According to PBEsol, Ti3NbC2N2 in R3m has a mean density of states in a window of roughly ±0.2 eV centred on EF of 0.357 states/eV per atom.
According to r2SCAN+rVV10, B3N2As in R32 has a C33 of 25.22 GPa, a C44 of 1.11 GPa and a νH of 0.230.
According to PBEsol, Nb6C5N in P-31m ((0001)-plane biaxial strain: -1%) has a mean density of states in a window of roughly ±0.4 eV centred on EF of 0.433 states/eV per atom, a strain energy of 4.722 meV/atom and an average in-plane stress (σxx + σyy)/2 (tensile > 0) of -6.319 GPa.
At the r2SCAN level, AlGa3AsSb3 in P3m1 ((0001)-plane biaxial strain: -1%) shows a V/N of 27 Å3/atom.
According to HSE06+D3, ZrSn2S2Se4 in Cm (at 4 GPa) has a calculated minimum direct energy gap of 1.301 eV.
According to TM, Mn4GaC2As in P-6m2 (spin polarization neglected) (remark: doubtful: the cell isn't fully relaxed) has a calculated band-gap energy of 0.0 eV.
When unstrained ZnTiO3 (R-3) is measured, the band gap is 3.06 eV. At the mBJ level, hexagonal ZnTiO3 ((0001) plane strained biaxially by +3%, remaining dimensions unchanged) shows a calculated band-gap energy of 4.0 eV.
According to MACE-MPA-0 (machine-learned potential), Ti3NbFe in C2/m has a G_VRH of 33.59 GPa, a Hill Young's modulus EH of 93.41 GPa, a νH of 0.390, a longitudinal sound speed in the polycrystalline material of 5.483 km s⁻¹, a speed of sound (shear waves, polycrystal) of 2.325 km s⁻¹ and a Debye characteristic temperature from elastic data of 313.0 K.
At the MACE-MPA-0 (machine-learned potential) level, Co6PtNi in Pmm2 (remark: without LO-TO splitting) shows a highest optical phonon frequency at Γ of 280 1/cm.
At the AK13 level, SbAlBr6 in C2/m shows a calculated band-gap energy of 3.5 eV.
At the HSE06+BSE level, Ca2SnO4 in Pbam ((010)-plane biaxial strain: -1.5%) shows a RI at 589 nm (incl. excitons) of 1.959.
When TaPt (phase not stated) is measured, the band gap is 0 eV (a metal, no gap). At the OFR2 level, TaPt in Pm-3m shows a calculated band-gap energy of 0.0 eV.
According to MACE-MPA-0 (machine-learned potential), Ni2Pd4Ge3 in Amm2 ((001)-plane biaxial strain: +1%) has a V/N of 15 Å3/atom.
According to r2SCAN, Ca2GaSe4 in P2_1/c has a formation enthalpy of -1.5 eV/atom.
At the HSE06 level, Pb2CdSnTe4 in Fmmm shows a calculated band-gap energy of 0.2 eV.
According to PBEsol, NbTi3P2 in I4mm has a G_VRH of 95.10 GPa, a Hill Young's modulus EH of 242.6 GPa, a C11 of 253.8 GPa, a C12 of 151.3 GPa, a C13 of 112.8 GPa and a C33 of 370.5 GPa.
At the PBEsol level, PtNi6Au in P4/mmm (-2.25% biaxial strain in the (001) plane) shows a V/N of 12 Å3/atom.
At the SCAN level, Zn2B2SiO7 in P-42_1m shows an electron effective mass m* of 0.42 m_0.
According to r2SCAN+rVV10, MoAl5 in P6322 has a formation enthalpy of -0.3 eV/atom.
At the r2SCAN level, Cr3Fe in Pm-3n (remark: doubtful; without LO-TO splitting) shows a highest optical phonon frequency at Γ of 302 1/cm.
At the N12 level, Ni2Al3 in I4/mmm (-2.4% [100] uniaxial strain) shows a calculated band-gap energy of 0.0 eV.
According to DSH, InGa5P2As4 in Pm ((001)-plane biaxial strain: +2.4%) has a calculated minimum direct energy gap of 1.145 eV.
At the PBEsol+D3 level, SbSeBr in P63mc shows a formation enthalpy of -0.6 eV/atom.
At the vdW-DF-cx level, Mg4SSe3 in Amm2 (+1.2% biaxial strain in the (001) plane) shows an electron effective mass m* of 0.21 m_0.
At the HSE03 level, WCr2PtP in P4/mmm shows a maximum spin magnetic moment on a single atom of 3.280 μB.
At the MACE-MPA-0 (machine-learned potential) level, Lu3Al7 in Cmmm shows a frequency of the lowest Γ-point optical mode (negative values denote imaginary frequencies) of 40.10 1/cm.
At the TASK level, SiAsS3 in C2/m shows an electron effective mass m* of 0.74 m_0.
According to LDA, Ru7Si2O12 in C2/c has a mean density of states in a window of roughly ±0.4 eV centred on EF of 0.598 states/eV per atom.
According to r2SCAN, TiMo2Si3Ge3 in C2 has a V/N of 14 Å3/atom.
At the RPA@PBEsol level, V2CoMg in F-43m (remark: doubtful: it includes the strain energy of another functional's geometry) shows a formation enthalpy of 0.2 eV/atom.
At the PBEsol level, Ru3Al5 in C2/m (on the lattice of Ni3Al5) shows a mean density of states in a window of roughly ±0.2 eV centred on EF of 0.533 states/eV per atom.
According to r2SCAN, CoNi2Ag3Al6 in Pm has a mean density of states in a window of roughly ±0.4 eV centred on EF of 0.265 states/eV per atom, a spin polarisation of the electronic states near the Fermi level of -7.13 % and a maximum spin magnetic moment on a single atom of 0.854 μB.